Calculated properties

When neutral V_O (site 1 of 4) in hafnium titanate (space group P2_1) (24 atoms/cell) is calculated with DFT-PBEsol, the average outward movement of the atoms coordinating the defect site is 0.029 angstrom and the maximum host-atom displacement Δr_max is 0.140 angstrom.
We ran DFT (LDA) on neutral V_C in WC-type tantalum carbide (36 atoms/cell) and found that its average outward movement of the atoms coordinating the defect site is 0.061 angstrom and its maximum host-atom displacement Δr_max is 0.068 angstrom.
We ran DFT (r2SCAN) on neutral V_Sn in SnAl3Ni4 (space group Im-3m) (32 atoms/cell) and found that its average outward movement of the atoms coordinating the defect site is -0.068 angstrom and its maximum host-atom displacement Δr_max is 0.072 angstrom.
We ran DFT-PBEsol on a neutral V vacancy in InVC2 (space group P3m1) (36-atom cell) and found that its average outward movement of the atoms coordinating the defect site is 0.512 angstrom and its maximum host-atom displacement Δr_max is 1.132 angstrom.
When a neutral Au vacancy (next to 9 Au and 3 Sb) in Au5Sb (space group R32) (24-atom cell) is calculated with DFT-PBEsol, the average outward movement of the atoms coordinating the defect site is -0.067 angstrom and the maximum host-atom displacement Δr_max is 0.285 angstrom.
When a neutral Cu vacancy in Au2CuIn (space group P4/mmm) (under +1% of biaxial strain in the (001) plane, 32-atom cell) is calculated with DFT-PBE, the average outward movement of the atoms coordinating the defect site is 0.000 angstrom and the maximum host-atom displacement Δr_max is 0.146 angstrom.
We ran DFT-PBE on neutral V_N (next to 3 In and 3 Sc) in InScN2 (space group C2/m) (24 atoms/cell) and found that its average outward movement of the atoms coordinating the defect site is 0.033 angstrom and its maximum host-atom displacement Δr_max is 0.170 angstrom.
When neutral S_Si in tetragonal silicon disulfide (24 atoms/cell) is calculated with DFT-PBEsol, the average outward movement of the atoms coordinating the defect site is 0.106 angstrom and the maximum host-atom displacement Δr_max is 0.493 angstrom.
When a neutral O vacancy in 3R-AgNiO2 (space group R-3m) (28-atom cell) is calculated with DFT-PBE, the average outward movement of the atoms coordinating the defect site is -0.109 angstrom and the maximum host-atom displacement Δr_max is 0.251 angstrom.
When a neutral Ge vacancy (site 1 of 5) in Ge5Si3 (space group Cm) (32-atom cell) is calculated with DFT (r2SCAN), the average outward movement of the atoms coordinating the defect site is -0.030 angstrom and the maximum host-atom displacement Δr_max is 0.351 angstrom.
We ran DFT (r2SCAN) on a neutral Cd vacancy (site 3 of 3) in MgCd3Zn2O6 (space group P3m1) (36-atom cell) and found that its average outward movement of the atoms coordinating the defect site is 0.048 angstrom and its maximum host-atom displacement Δr_max is 0.099 angstrom.
When neutral C_Ge (site 1 of 2) in Ge2Si3C5 (space group P3m1) (40 atoms/cell) is calculated with DFT-PBE, the average outward movement of the atoms coordinating the defect site is -0.270 angstrom and the maximum host-atom displacement Δr_max is 0.288 angstrom.
When neutral S_Ge (next to 6 Se) in GeSSe (space group P-3m1) (54 atoms/cell) is calculated with r2SCAN+D3(BJ), the average outward movement of the atoms coordinating the defect site is 0.001 angstrom and the maximum host-atom displacement Δr_max is 0.033 angstrom.
When a neutral Ru vacancy in RuPtGeSi (space group P21) (32-atom cell) is calculated with DFT-PBE, the average outward movement of the atoms coordinating the defect site is -0.052 angstrom and the maximum host-atom displacement Δr_max is 0.291 angstrom.
We ran DFT-PBE on neutral Pd_Ni in NiPdSi (space group P31m) (27 atoms/cell) and found that its average outward movement of the atoms coordinating the defect site is 0.068 angstrom and its maximum host-atom displacement Δr_max is 0.081 angstrom.
We ran DFT-PBEsol on a neutral W vacancy in W2MoCrN4 (space group P-3m1) (32-atom cell) (remark: doubtful) and found that its average outward movement of the atoms coordinating the defect site is 0.026 angstrom and its maximum host-atom displacement Δr_max is 0.190 angstrom.
We ran DFT-PBEsol on neutral P_As (next to 1 Al and 3 In) in Al3In4P5As2 (space group Cm) (42 atoms/cell) and found that its average outward movement of the atoms coordinating the defect site is -0.065 angstrom and its maximum host-atom displacement Δr_max is 0.077 angstrom.
When neutral Si_Sn (site 1 of 4) in Sn2SiGe3 (space group P3m1) (36 atoms/cell) is calculated with DFT-PBEsol, the average outward movement of the atoms coordinating the defect site is -0.182 angstrom and the maximum host-atom displacement Δr_max is 0.210 angstrom.
When a neutral Si vacancy (next to 4 Si) in GeSi3 (space group Amm2) (under +0.75% of biaxial strain in the (11-20) plane, 32-atom cell) is calculated with DFT-PBEsol, the average outward movement of the atoms coordinating the defect site is -0.006 angstrom and the maximum host-atom displacement Δr_max is 0.332 angstrom.
We ran DFT (r2SCAN) on neutral V_As (next to 1 Al and 3 B) in BAl3P2As2 (space group P3m1) (32 atoms/cell) and found that its average outward movement of the atoms coordinating the defect site is 0.758 angstrom and its maximum host-atom displacement Δr_max is 1.070 angstrom.
We ran DFT-PBEsol on neutral V_Cd in Zn2CdMgO4 (space group Pm) (32 atoms/cell) and found that its average outward movement of the atoms coordinating the defect site is 0.112 angstrom and its maximum host-atom displacement Δr_max is 0.439 angstrom.
We ran DFT-PBEsol on neutral V_Sn (4-fold site) in Ge2Si3C3Sn2 (space group Cm) (30 atoms/cell) and found that its average outward movement of the atoms coordinating the defect site is 0.163 angstrom and its maximum host-atom displacement Δr_max is 0.454 angstrom.
We ran DFT-PBE on neutral Al_Ni in AlCuNi (space group P3m1) (27 atoms/cell) and found that its average outward movement of the atoms coordinating the defect site is 0.017 angstrom and its maximum host-atom displacement Δr_max is 0.107 angstrom.
We ran DFT-PBEsol on neutral V_O (site 4 of 4) in Zn3MgO4 (space group Pm) (32 atoms/cell) and found that its average outward movement of the atoms coordinating the defect site is -0.147 angstrom and its maximum host-atom displacement Δr_max is 0.257 angstrom.